{"formula": "hexagonal Ag2Ba2AsSb", "sg": "P-6m2, hexagonal", "case": "(11-20) surface plane, 4.7 Å film", "xc": "HISS", "E_vac − E_VBM [eV]": 3.9}
{"formula": "BaSrRhH5", "sg": "Imm2", "xc": "HSE", "theoretical VBM–CBM gap [eV]": 1.0}
{"formula": "monoclinic YSc2CBi", "sg": "P2/m, monoclinic", "case": "Sb dopant on a Bi site (Sb_Bi), 1 in 6", "xc": "r²SCAN", "substitutional energy [eV]": -0.6}
{"formula": "hexagonal Nb3S4 (niobium sulfide)", "sg": "P63/m, hexagonal", "case": "Rh dopant on a Nb site (Rh_Nb), 1 in 12", "xc": "MACE-MPA-0 (machine-learned potential)", "substitutional energy [eV]": 2.2}
{"formula": "SrCaPd4In2", "sg": "P-6m2", "case": "neutral Pd vacancy (11-fold site), 32-atom cell, from the pure elements", "xc": "r²SCAN", "defect formation energy [eV]": 1.2}
{"formula": "Au3Sb2 (gold antimonide)", "case": "(0001)-cut slab, about 8 Å thick, with Cu for the outermost Au", "xc": "PBEsol+SOC", "remark": "doubtful", "DOS near E_F (about ±0.2 eV) [states/eV per atom]": 0.462}
{"formula": "orthorhombic nickel metavanadate (NiV2O6)", "sg": "Amm2, orthorhombic", "case": "(010) surface plane, 10.7 Å film", "xc": "r2SCAN+rVV10", "magnetic moment per atom [μB per atom]": 0.2}
{"formula": "orthorhombic ferric phosphate (FePO4)", "sg": "C2221, orthorhombic", "case": "Al dopant on a Fe site (Al_Fe), 1 in 4", "xc": "GGA-PBEsol", "remark": "not the ground state", "net spin magnetization integrated over the cell [Bohr magnetons]": 15, "maximum local spin moment [Bohr magnetons]": 3.753}
{"formula": "ScTaFe4", "sg": "F-43m", "case": "neutral Sc vacancy, 24-atom cell", "xc": "r²SCAN", "DOS near E_F (about ±0.4 eV) [states/eV per atom]": 0.559, "DOS spin polarization near E_F [%]": -6.83, "net spin magnetization integrated over the cell [Bohr magnetons]": 28.15, "maximum local spin moment [Bohr magnetons]": 2.551}
{"formula": "Y6Sb5Se", "sg": "C2/m", "xc": "r²SCAN", "ΔH_f [eV per atom]": -1.5}
{"formula": "orthorhombic Cr-Co compound Cr3Co", "sg": "Cmcm, orthorhombic", "xc": "GGA-PBEsol", "remark": "doubtful", "frequency of the lowest Γ-point optical mode (negative values denote imaginary frequencies) [cm^-1]": 171.8}
{"formula": "TiIrO4", "sg": "Pmn21", "xc": "MACE-MPA-0 (machine-learned potential)", "remark": "without LO-TO splitting", "highest phonon wavenumber at q = 0 (without LO–TO splitting) [cm^-1]": 726}